DFT results

(001) Ga4YMg2 surface (C2/c, #15), 8.7 Å slab / HSE06 hybrid DFT / density of states within about 0.2 eV of the Fermi level 0.460 states/eV per atom
Bi2Sb2Se3Te3 (C2/m, #12), neutral Sb vacancy (V_Sb), 30-atom simulation cell / r²SCAN+D3(BJ)-ATM (remark: doubtful: the moment doesn't fit the electron count, so bands are partly filled on this k-mesh) / net spin moment of the cell 0.775 μB / largest spin moment on one atom 0.099 μB
Ir4Ta2ScYSb2P2 (Pm, #6) / PET-OMAD-S (machine-learned potential) / transverse speed of sound in a polycrystal 2.282 km/s / elastic Debye temperature 284.6 K
InS, sheet / r2SCAN meta-GGA / lattice constant a 3.880 Å / mean distance to the nearest neighbour 2.527 Å / height between the outermost atoms 5.141 Å / mean distance from S to its 3 nearest neighbours 2.527 Å
PbSe2 (I4/mcm) / HISS / computed widest gap near the Fermi level 0.452 eV / computed gap between filled and empty levels 0.452 eV
Cu2Pd3AgTa2 (I4/mmm, #139) / r2SCAN meta-GGA / density 12.69 g/cm³ / mean distance to the nearest neighbour 2.676 Å / lattice constant a 5.674 Å / lattice constant c 14.89 Å / mean distance from Ag to its 12 nearest neighbours 2.777 Å / mean distance from Pd to its 12 nearest neighbours 2.770 Å
(110) Zn2ZrMg surface (P4/mmm, #123), 6.5 Å slab / DFT-LDA / work function 3.5 eV
1T-tin disulfide, free-standing 2D crystal, 1 layer thick / PBEsol+D3 / electron affinity 5.2 eV [measured: SnS2 (P-3m1): electron affinity = 4.16 eV (single crystal, 300 K, slight surface contamination, possible band bending, XPS and IPES)]
(11-20) Hg2Cd2SSe3 surface (P3m1, #156), 10.7 Å slab / DFT (PBEsol) / surface energy 0.2 J/m²
CdAs2 (cadmium diarsenide) (I4122, #98) / HSE06 hybrid DFT / computed widest gap near the Fermi level 0.927 eV / computed gap between filled and empty levels 0.927 eV [measured: band gap = 1.0 eV (298 K)]
SnInTe, Sb on the Sn site (Sb_Sn) in a sheet, 1-in-8 replacement / TPSS / work function 4.1 eV
CuAu-ordered CuInS2 (P-4m2), Zn substituting for In, 10% Zn / HSE06 hybrid DFT / computed widest gap near the Fermi level 1.293 eV / computed gap between filled and empty levels 0.000 eV [measured: undoped CuInS2 (phase not stated): band gap = 1.55 eV (77 K)]
HgGe2S2 (R-3m, #166) / r2SCAN meta-GGA / volume 24 Å³ per atom
CSiGe2 (Pmn21) / r²SCAN+rVV10 / density of states within about 0.4 eV of the Fermi level 0.044 states/eV per atom
NbSe5, Br on the Se site (Br_Se) (next to 1 Nb and 2 Se) in a sheet, 1-in-30 replacement / WC / density of states within about 0.4 eV of the Fermi level 0.351 states/eV per atom
Bi2Sb2S3Te3, neutral Bi-on-Te antisite (next to 2 Bi and 1 Sb) in a sheet, 20-atom cell / HISS (remark: doubtful) / work function 5.5 eV